DFT results

* BiAgTe₂ in R3̄m, rhombohedral, tellurium-site iodine, substitution level 1/14: r2SCAN+D3(BJ) (remark: doubtful) average DOS within approximately ±0.4 eV of the Fermi level 0.231 states/eV per atom
* Co₂CaSi₂N in I4/mmm, tetragonal, nitrogen-site oxygen, substitution level 1/5: DFT-LDA average DOS within approximately ±0.4 eV of the Fermi level 0.474 states/eV per atom
* Al₅PdY in P4/mmm, tetragonal: SCAN+rVV10 average DOS within approximately ±0.4 eV of the Fermi level 0.300 states/eV per atom
* Zn₂Ca₂SiGe in P6̄m2, hexagonal, neutral zinc vacancy defect (next to 3 Si), periodic cell with 24 atoms: HISS average DOS within approximately ±0.4 eV of the Fermi level 0.172 states/eV per atom
* VNb₄TaN₆ in R3, rhombohedral, neutral tantalum vacancy defect, periodic cell with 48 atoms: r²SCAN average DOS within approximately ±0.4 eV of the Fermi level 0.274 states/eV per atom
* Sc4Ir2Pt in R-3m: r²SCAN average DOS within approximately ±0.4 eV of the Fermi level 0.485 states/eV per atom
* Al₅CuNi₆ in C2/m, monoclinic, nickel-site gallium (next to 7 Al, 1 Cu and 6 Ni), substitution level 1/12: r2SCAN+rVV10 average DOS within approximately ±0.4 eV of the Fermi level 0.411 states/eV per atom
* Pd₂FeO₆, sheet: DFT-LDA average DOS within approximately ±0.4 eV of the Fermi level 0.421 states/eV per atom, spin polarisation near the Fermi level -96.08 %, maximum spin magnetic moment on a single atom 1.739 Bohr magnetons
* RhRuSr₂Si₂ in P4̄m2, tetragonal: DFT-LDA average DOS within approximately ±0.4 eV of the Fermi level 0.509 states/eV per atom
* Ga₆Ta₁₀N in P3̄1m, trigonal, gallium-site cadmium, substitution level 1/12: TM (remark: doubtful: the average over energy may be far from the value at the Fermi level itself, and can even change the other way) average DOS within approximately ±0.4 eV of the Fermi level 0.436 states/eV per atom
* quadruple perovskite Cu₃Fe₄SrO₁₂ in Im3̄, cubic, neutral oxygen vacancy defect, periodic cell with 40 atoms: GGA-PBEsol average DOS within approximately ±0.4 eV of the Fermi level 0.558 states/eV per atom, spin polarisation near the Fermi level -21.07 %, net magnetic moment of the simulation cell (spin only) 18.49 Bohr magnetons, maximum spin magnetic moment on a single atom 2.275 Bohr magnetons
* GaV₂C MAX phase, gallium-site cobalt, substitution level 1/8: r²SCAN average DOS within approximately ±0.4 eV of the Fermi level 0.564 states/eV per atom, spin polarisation near the Fermi level -2.66 %, net magnetic moment of the simulation cell (spin only) 1.702 Bohr magnetons, maximum spin magnetic moment on a single atom 1.932 Bohr magnetons
* Ir₄Mg₈Sr in I4/mmm, tetragonal, neutral magnesium-on-iridium antisite defect, periodic cell with 52 atoms: GGA-PBEsol average DOS within approximately ±0.4 eV of the Fermi level 0.615 states/eV per atom
* ZrS in P4/nmm, tetragonal, zirconium-site lithium, 12.5% Li doping: SCAN+rVV10 average DOS within approximately ±0.4 eV of the Fermi level 0.463 states/eV per atom
* SnCu₄Sr₂Ge₃ in P4̄m2, tetragonal, neutral copper-on-tin antisite defect, periodic cell with 40 atoms: r²SCAN average DOS within approximately ±0.4 eV of the Fermi level 0.395 states/eV per atom
* 6H-FeBaO₃ in P6₃/mmc, hexagonal, oxygen-site sulfur (site 2 of 2), substitution level 1/18: HSE (remark: doubtful: the cells may differ in a second way, such as a distortion that only some of them made, so their differences needn't come from the stated change) average DOS within approximately ±0.4 eV of the Fermi level 0.014 states/eV per atom, net magnetic moment of the simulation cell (spin only) 22 Bohr magnetons, maximum spin magnetic moment on a single atom 3.949 Bohr magnetons
* WC-type RuB, ruthenium-site antimony, substitution level 1/18: GGA-PBEsol average DOS within approximately ±0.4 eV of the Fermi level 0.293 states/eV per atom
* AuNi₃C in Pm3̄m, cubic, gold-site copper, substitution level 1/8: r²SCAN average DOS within approximately ±0.4 eV of the Fermi level 0.773 states/eV per atom, spin polarisation near the Fermi level -10.47 %, maximum spin magnetic moment on a single atom 0.206 Bohr magnetons
* Al₇Nb₆ in R3̄m, rhombohedral: BEEF-vdW average DOS within approximately ±0.4 eV of the Fermi level 0.608 states/eV per atom
* CV2 in P-3m1, Br substituting for C, 1 in 9: r2SCAN+SOC average DOS within approximately ±0.4 eV of the Fermi level 0.643 states/eV per atom
* VBaAs₂O₈ in C2/m, monoclinic: GGA-PBEsol average DOS within approximately ±0.4 eV of the Fermi level 0.223 states/eV per atom, spin polarisation near the Fermi level 96.86 %, shear modulus (VRH average) 39.27 GPa, Young's modulus (Voigt–Reuss–Hill average) 96.18 GPa, maximum spin magnetic moment on a single atom 0.808 Bohr magnetons, isotropic Poisson ratio (VRH) 0.225
* Al₄Y₃Ge₂ in P31m, trigonal: r2SCAN+SOC average DOS within approximately ±0.4 eV of the Fermi level 0.387 states/eV per atom
* TlLi₃ in Fm3̄m, cubic, thallium-site cadmium, substitution level 1/8: MS1 average DOS within approximately ±0.4 eV of the Fermi level 0.374 states/eV per atom
* Pt2Cu in Pnma: HISS+SOC average DOS within approximately ±0.4 eV of the Fermi level 0.534 states/eV per atom